At the r²SCAN+rVV10 level, Sr2TeI2 (#164) shows a vibrational free energy F_vib at T = 50 K of 14 meV per atom, a vibrational free energy F_vib at T = 100 K of 5 meV per atom, a vibrational free energy F_vib at T = 200 K of -28 meV per atom, a vibrational free energy F_vib at T = 298 K of -74 meV per atom, a vibrational free energy F_vib at T = 600 K of -258 meV per atom and a vibrational free energy F_vib at T = 1000 K of -563 meV per atom. At the r²SCAN+rVV10 level, CaAgK2Br5 (#36) shows a vibrational free energy F_vib at T = 50 K of 17 meV per atom, a vibrational free energy F_vib at T = 100 K of 8 meV per atom, a vibrational free energy F_vib at T = 200 K of -24 meV per atom, a vibrational free energy F_vib at T = 298 K of -67 meV per atom, a vibrational free energy F_vib at T = 600 K of -245 meV per atom and a vibrational free energy F_vib at T = 1000 K of -541 meV per atom. At the DFT-r2SCAN level, CrRbSe2 (#160) shows a vibrational free energy F_vib at T = 50 K of 26 meV per atom, a vibrational free energy F_vib at T = 100 K of 22 meV per atom, a vibrational free energy F_vib at T = 200 K of 0.0 meV per atom, a vibrational free energy F_vib at T = 298 K of -34 meV per atom, a vibrational free energy F_vib at T = 600 K of -179 meV per atom and a vibrational free energy F_vib at T = 1000 K of -431 meV per atom. According to DFT-r2SCAN, Pb2BaBrF5 (#129) has a vibrational free energy F_vib at T = 50 K of 30 meV per atom, a vibrational free energy F_vib at T = 100 K of 24 meV per atom, a vibrational free energy F_vib at T = 200 K of 2 meV per atom, a vibrational free energy F_vib at T = 298 K of -31 meV per atom, a vibrational free energy F_vib at T = 600 K of -175 meV per atom and a vibrational free energy F_vib at T = 1000 K of -426 meV per atom. According to DFT-r2SCAN, Mg2TaN3 (Cmc21) has a vibrational free energy F_vib at T = 50 K of 76 meV per atom, a vibrational free energy F_vib at T = 100 K of 75 meV per atom, a vibrational free energy F_vib at T = 200 K of 68 meV per atom, a vibrational free energy F_vib at T = 298 K of 54 meV per atom, a vibrational free energy F_vib at T = 600 K of -22 meV per atom and a vibrational free energy F_vib at T = 1000 K of -177 meV per atom. At the DFT-r2SCAN level, tricalcium aluminate (#139) shows a vibrational free energy F_vib at T = 50 K of 70 meV per atom, a vibrational free energy F_vib at T = 100 K of 69 meV per atom, a vibrational free energy F_vib at T = 200 K of 62 meV per atom, a vibrational free energy F_vib at T = 298 K of 48 meV per atom, a vibrational free energy F_vib at T = 600 K of -32 meV per atom and a vibrational free energy F_vib at T = 1000 K of -192 meV per atom. According to DFT-r2SCAN, Ba2CuIrO6 (I4/m) has a vibrational free energy F_vib at T = 50 K of 52 meV per atom, a vibrational free energy F_vib at T = 100 K of 50 meV per atom, a vibrational free energy F_vib at T = 200 K of 37 meV per atom, a vibrational free energy F_vib at T = 298 K of 15 meV per atom, a vibrational free energy F_vib at T = 600 K of -91 meV per atom and a vibrational free energy F_vib at T = 1000 K of -288 meV per atom. At the r²SCAN+rVV10 level, GeSb4S7 (#11) shows a vibrational free energy F_vib at T = 50 K of 31 meV per atom, a vibrational free energy F_vib at T = 100 K of 26 meV per atom, a vibrational free energy F_vib at T = 200 K of 5 meV per atom, a vibrational free energy F_vib at T = 298 K of -27 meV per atom, a vibrational free energy F_vib at T = 600 K of -167 meV per atom and a vibrational free energy F_vib at T = 1000 K of -413 meV per atom. At the DFT-r2SCAN level, AlAuCa (#62) shows a vibrational free energy F_vib at T = 50 K of 29 meV per atom, a vibrational free energy F_vib at T = 100 K of 24 meV per atom, a vibrational free energy F_vib at T = 200 K of 3 meV per atom, a vibrational free energy F_vib at T = 298 K of -29 meV per atom, a vibrational free energy F_vib at T = 600 K of -171 meV per atom and a vibrational free energy F_vib at T = 1000 K of -418 meV per atom. At the r²SCAN+rVV10 level, SrAu2Te2 (P-3m1) shows a vibrational free energy F_vib at T = 50 K of 14 meV per atom, a vibrational free energy F_vib at T = 100 K of 4 meV per atom, a vibrational free energy F_vib at T = 200 K of -31 meV per atom, a vibrational free energy F_vib at T = 298 K of -78 meV per atom, a vibrational free energy F_vib at T = 600 K of -267 meV per atom and a vibrational free energy F_vib at T = 1000 K of -578 meV per atom. At the DFT-r2SCAN level, TaCuF6 (#148) shows a vibrational free energy F_vib at T = 50 K of 46 meV per atom, a vibrational free energy F_vib at T = 100 K of 42 meV per atom, a vibrational free energy F_vib at T = 200 K of 24 meV per atom, a vibrational free energy F_vib at T = 298 K of -4 meV per atom, a vibrational free energy F_vib at T = 600 K of -127 meV per atom and a vibrational free energy F_vib at T = 1000 K of -348 meV per atom. According to DFT-r2SCAN, Pd2NiTe2 (#72) has a vibrational free energy F_vib at T = 50 K of 22 meV per atom, a vibrational free energy F_vib at T = 100 K of 16 meV per atom, a vibrational free energy F_vib at T = 200 K of -10 meV per atom, a vibrational free energy F_vib at T = 298 K of -47 meV per atom, a vibrational free energy F_vib at T = 600 K of -206 meV per atom and a vibrational free energy F_vib at T = 1000 K of -475 meV per atom.